Computed values

r2SCAN+rVV10 run on hexagonal GST-147, +1.5% uniaxial strain along [11-20], other dimensions held finished: lowest optical phonon at the zone centre (negative if imaginary) = -25.17 cm⁻¹
PBEsol run on CuLiP2 (space group No. 12) finished: lowest optical phonon at the zone centre (negative if imaginary) = 83.68 cm⁻¹
r2SCAN run on barium zirconium selenide (space group No. 221) (remark: doubtful) finished: lowest optical phonon at the zone centre (negative if imaginary) = -40.78 cm⁻¹, mean electronic relative permittivity = 10.73, long-wavelength refractive index (mean over directions) = 3.276
EAM (force field) run on NiCu5Pt2 (space group No. 139), -1% biaxial strain in the (100) plane finished: lowest optical phonon at the zone centre (negative if imaginary) = 65.67 cm⁻¹
r2SCAN run on RuLaBa2O6 (space group No. 2) (remark: not the ground state) finished: lowest optical phonon at the zone centre (negative if imaginary) = 45.03 cm⁻¹
LDA run on Ag3Pt (space group No. 221), at 4 GPa finished: lowest optical phonon at the zone centre (negative if imaginary) = 127.6 cm⁻¹
Stillinger-Weber (force field) run on Hg2Cd2SSe2Te (space group No. 38) finished: lowest optical phonon at the zone centre (negative if imaginary) = 49.90 cm⁻¹
PET-OMAD-S+D3(BJ) (machine-learned potential) run on SnCs2ClBr5 (space group No. 107) finished: lowest optical phonon at the zone centre (negative if imaginary) = 37.45 cm⁻¹
r2SCAN run on Cd3MgO4 (space group No. 215), -1.5% uniaxial strain along [110] finished: lowest optical phonon at the zone centre (negative if imaginary) = 77.66 cm⁻¹
PET-OMAD-S (machine-learned potential) run on PtTa (space group No. 51) finished: lowest optical phonon at the zone centre (negative if imaginary) = 71.85 cm⁻¹
r2SCAN run on cubic boron arsenide, +1% biaxial strain in the (110) plane finished: lowest optical phonon at the zone centre (negative if imaginary) = 680.5 cm⁻¹, mean lattice thermal conductivity at 300 K = 1337 W/(m K), mean lattice thermal conductivity at 300 K with a single isotope of each element = 1567 W/(m K); vs measured: unstrained BAs (cubic, F-43m): thermal conductivity 1300 W/(m K)
PET-OMAD-S (machine-learned potential) run on BiKSTe (space group No. 160) finished: lowest optical phonon at the zone centre (negative if imaginary) = 69.13 cm⁻¹
PBEsol+D3 run on SrNaSb (space group No. 216) finished: lowest optical phonon at the zone centre (negative if imaginary) = 130.0 cm⁻¹
LDA run on NaTaO2 (space group P63/mmc) finished: lowest optical phonon at the zone centre (negative if imaginary) = 61.78 cm⁻¹, mean electronic relative permittivity = 7.336, long-wavelength refractive index (mean over directions) = 2.708
r2SCAN run on AgGeBi (space group No. 156), on the lattice of AuGeBi finished: lowest optical phonon at the zone centre (negative if imaginary) = 78.77 cm⁻¹
r2SCAN run on Ag3Na2Br5 (space group No. 12) finished: lowest optical phonon at the zone centre (negative if imaginary) = 37.96 cm⁻¹, mean electronic relative permittivity = 4.026, long-wavelength refractive index (mean over directions) = 2.006
PBEsol run on ZnPbSSe (space group No. 156) finished: lowest optical phonon at the zone centre (negative if imaginary) = 46.79 cm⁻¹
r2SCAN run on MoLaN3 (space group No. 26), +1.6% uniaxial strain along [010] finished: lowest optical phonon at the zone centre (negative if imaginary) = 61.39 cm⁻¹, mean electronic relative permittivity = 10.39, long-wavelength refractive index (mean over directions) = 3.224
PBEsol run on RbCsSe (space group No. 129) finished: lowest optical phonon at the zone centre (negative if imaginary) = 31.65 cm⁻¹, mean electronic relative permittivity = 3.968, long-wavelength refractive index (mean over directions) = 1.992
LDA run on carbon dioxide (space group No. 167) finished: lowest optical phonon at the zone centre (negative if imaginary) = -47.09 cm⁻¹
HSE06 run on hafnon (hafnium orthosilicate), +1% biaxial strain in the (110) plane finished: lowest optical phonon at the zone centre (negative if imaginary) = 148.0 cm⁻¹
rVV10 run on MgPb2I6 (space group C2/m), +3% uniaxial strain along [010], other dimensions held finished: lowest optical phonon at the zone centre (negative if imaginary) = 13.71 cm⁻¹
HSE06 run on titanium mononitride, +2% biaxial strain in the (111) plane, other dimensions held finished: lowest optical phonon at the zone centre (negative if imaginary) = 501.9 cm⁻¹
PET-OMat-S (machine-learned potential) run on AlGa3N3P (space group No. 156) finished: lowest optical phonon at the zone centre (negative if imaginary) = 85.14 cm⁻¹